Within r2SCAN meta-GGA, an O atom (bonded to 3 Ga; 2.58 Å from the defect) at an O vacancy holding one H (charge +1; as H on metal; the missing O was bonded to 1 In and 3 Ga; nearest metals Ga at 1.9 Å, Ga at 2.1 Å, Ga at 2.5 Å, In at 2.5 Å and Ga at 3.2 Å) in amorphous In-Ga-Zn-O (In:Ga:Zn = 1:4:1) (remark: not checked against measurements; a learned potential made the glass; without the cell's charged background, about 0.2 eV higher per unit of positive charge; with the core hole its sign may differ) is found to have an initial-state O 1s binding-energy shift (relative to its element's mean in the defect-free film) of 0.21 eV and an initial-state O 1s binding-energy shift (relative to the same atom without the defect) of 0.23 eV.
An O atom (bonded to 2 Ga and 1 Zn; 3.75 Å from the defect) at an O vacancy (charge +2; the missing O was bonded to 1 Ga and 2 Zn; nearest metals Zn at 2.5 Å, Zn at 2.5 Å, Ga at 2.8 Å, Ga at 3.1 Å and Ga at 3.4 Å) in amorphous Ga-Zn mixed oxide with a molar Ga-to-Zn ratio of 1:1 was studied in r2SCAN meta-GGA (remark: not checked against measurements; a learned potential made the glass; includes a lasting rearrangement of the glass; without the cell's charged background, about 0.2 eV higher per unit of positive charge; with the core hole its sign may differ), where its initial-state O 1s binding-energy shift (relative to its element's mean in the defect-free film) equals 0.28 eV and its initial-state O 1s binding-energy shift (relative to the same atom without the defect) equals 0.02 eV.
Within r2SCAN meta-GGA, an O atom (bonded to 3 Ga; 3.95 Å from the defect) at interstitial H (charge +1; as a hydroxyl; nearest metals Zn at 2.3 Å, Ga at 2.4 Å, Zn at 2.5 Å, Ga at 2.7 Å and Ga at 3.2 Å) in amorphous Ga-Zn mixed oxide with a molar Ga-to-Zn ratio of 2:1 (remark: not checked against measurements; a learned potential made the glass; includes a lasting rearrangement of the glass; without the cell's charged background, about 0.2 eV higher per unit of positive charge; with the core hole its sign may differ) is found to have an initial-state O 1s binding-energy shift (relative to its element's mean in the defect-free film) of 0.15 eV and an initial-state O 1s binding-energy shift (relative to the same atom without the defect) of -0.10 eV.
An O atom (bonded to 2 In and 1 Zn; to 3 In and 1 Zn without the defect; 3.60 Å from the defect) at interstitial H (charge -1; as a hydroxyl; nearest metals Zn at 2.4 Å, Zn at 2.5 Å, Zn at 2.6 Å, Zn at 2.8 Å and In at 3.3 Å) in amorphous In-Zn mixed oxide with a molar In-to-Zn ratio of 1:1 was studied in r2SCAN meta-GGA (remark: not checked against measurements; a learned potential made the glass; it may ionize in a larger cell; metals trap two of the electrons, and in HSE06 such forms are almost never as stable as charge +1; without the cell's charged background, about 0.2 eV higher per unit of positive charge; with the core hole its sign may differ), where its initial-state O 1s binding-energy shift (relative to its element's mean in the defect-free film) equals -0.24 eV and its initial-state O 1s binding-energy shift (relative to the same atom without the defect) equals 0.11 eV.
An O atom (bonded to 2 In and 1 Ga; 2.88 Å from the defect) at an O vacancy holding two H (charge 0; as two H on metals; the missing O was bonded to 1 In and 2 Ga; nearest metals Ga at 2.0 Å, In at 2.1 Å, Ga at 2.5 Å, In at 3.0 Å and Ga at 3.4 Å) in amorphous In-Ga-Zn oxide (In:Ga:Zn = 2:3:1) was studied in r2SCAN meta-GGA (remark: not checked against measurements; a learned potential made the glass; with the core hole its sign may differ), where its initial-state O 1s binding-energy shift (relative to its element's mean in the defect-free film) equals -0.21 eV and its initial-state O 1s binding-energy shift (relative to the same atom without the defect) equals -0.22 eV.
An O atom (bonded to 2 In, 1 Ga and 1 Zn; 3.47 Å from the defect) at interstitial H (charge -1; as H on metal; nearest metals Zn at 1.6 Å, Zn at 1.7 Å, Zn at 2.8 Å, Zn at 2.8 Å and Ga at 3.0 Å) in amorphous In-Ga-Zn-O (In:Ga:Zn = 2:1:3) was studied in r2SCAN meta-GGA (remark: not checked against measurements; a learned potential made the glass; usually not the lowest form at this charge; without the cell's charged background, about 0.2 eV higher per unit of positive charge; with the core hole its sign may differ), where its initial-state O 1s binding-energy shift (relative to its element's mean in the defect-free film) equals 0.29 eV and its initial-state O 1s binding-energy shift (relative to the same atom without the defect) equals -0.02 eV.
An O atom (bonded to 3 In and 1 Zn; 3.30 Å from the defect) at an O vacancy with one H 2.3 Å away (charge -1; as H on metal; the missing O was bonded to 1 In and 2 Ga; the metals nearest to the vacant site are Ga at 1.7 Å, In at 1.7 Å, Ga at 2.2 Å, Zn at 3.2 Å and In at 3.2 Å) in amorphous In-Ga-Zn-O (In:Ga:Zn = 2:1:1) was studied in r2SCAN meta-GGA (remark: not checked against measurements; a learned potential made the glass; it may ionize in a larger cell; metals trap two of the electrons, and in HSE06 such forms are almost never as stable as charge +1; without the cell's charged background, about 0.2 eV higher per unit of positive charge; with the core hole its sign may differ), where its initial-state O 1s binding-energy shift (relative to its element's mean in the defect-free film) equals 0.14 eV and its initial-state O 1s binding-energy shift (relative to the same atom without the defect) equals 0.00 eV.
An O atom (bonded to 4 Zn; 3.01 Å from the defect) at interstitial H (charge -1; as H on metal; nearest metals Zn at 1.6 Å, Zn at 1.7 Å, Zn at 2.5 Å, Zn at 3.0 Å and Ga at 3.0 Å) in amorphous Ga-Zn mixed oxide with a molar Ga-to-Zn ratio of 1:5 was studied in r2SCAN meta-GGA (remark: not checked against measurements; a learned potential made the glass; usually not the lowest form at this charge; includes a lasting rearrangement of the glass; without the cell's charged background, about 0.2 eV higher per unit of positive charge; with the core hole its sign may differ), where its initial-state O 1s binding-energy shift (relative to its element's mean in the defect-free film) equals -0.04 eV and its initial-state O 1s binding-energy shift (relative to the same atom without the defect) equals -0.08 eV.
Within r2SCAN meta-GGA, an O atom (bonded to 1 In and 3 Zn; 3.82 Å from the defect) at interstitial H (charge -1; as H on metal; nearest metals Zn at 1.8 Å, In at 2.0 Å, Zn at 2.8 Å, Zn at 3.0 Å and In at 3.0 Å) in amorphous In-Zn oxide (In:Zn = 1:2) (remark: not checked against measurements; a learned potential made the glass; usually not the lowest form at this charge; without the cell's charged background, about 0.2 eV higher per unit of positive charge; with the core hole its sign may differ) is found to have an initial-state O 1s binding-energy shift (relative to its element's mean in the defect-free film) of -0.63 eV and an initial-state O 1s binding-energy shift (relative to the same atom without the defect) of -0.16 eV.
An O atom (bonded to 3 In and 1 Ga; 2.74 Å from the defect) at an O vacancy with one H 4.1 Å away (charge -1; as H on metal; the missing O was bonded to 1 In and 2 Ga; the metals nearest to the vacant site are In at 1.6 Å, In at 1.6 Å, In at 2.9 Å, In at 3.2 Å and Ga at 3.5 Å) in amorphous In-Ga mixed oxide with a molar In-to-Ga ratio of 2:1 was studied in r2SCAN meta-GGA (remark: not checked against measurements; a learned potential made the glass; metals trap two of the electrons, and in HSE06 such forms are almost never as stable as charge +1; without the cell's charged background, about 0.2 eV higher per unit of positive charge; with the core hole its sign may differ), where its initial-state O 1s binding-energy shift (relative to its element's mean in the defect-free film) equals 0.35 eV and its initial-state O 1s binding-energy shift (relative to the same atom without the defect) equals -0.04 eV.
An O atom (bonded to 2 Ga and 1 Zn; 3.42 Å from the defect) at an O vacancy (charge +2; the missing O was bonded to 3 Zn; nearest metals Zn at 1.8 Å, Zn at 1.9 Å, Ga at 3.0 Å, Ga at 3.1 Å and Ga at 3.2 Å) in amorphous Ga-Zn mixed oxide with a molar Ga-to-Zn ratio of 1:2 was studied in r2SCAN meta-GGA (remark: not checked against measurements; a learned potential made the glass; includes a lasting rearrangement of the glass; without the cell's charged background, about 0.2 eV higher per unit of positive charge; with the core hole its sign may differ), where its initial-state O 1s binding-energy shift (relative to its element's mean in the defect-free film) equals 0.12 eV and its initial-state O 1s binding-energy shift (relative to the same atom without the defect) equals -0.16 eV.
An O atom (bonded to 3 Ga; 2.61 Å from the defect) at an O vacancy with two H 2.7 and 4.2 Å away (charge +2; as one H on metal and a hydroxyl; the missing O was bonded to 3 Ga; the metals nearest to the vacant site are Ga at 2.0 Å, Ga at 2.1 Å, Ga at 2.4 Å, Ga at 2.8 Å and Ga at 3.4 Å) in amorphous Ga-Zn mixed oxide with a molar Ga-to-Zn ratio of 5:1 was studied in r2SCAN meta-GGA (remark: not checked against measurements; a learned potential made the glass; without the cell's charged background, about 0.2 eV higher per unit of positive charge; with the core hole its sign may differ), where its initial-state O 1s binding-energy shift (relative to its element's mean in the defect-free film) equals -0.42 eV and its initial-state O 1s binding-energy shift (relative to the same atom without the defect) equals 0.10 eV.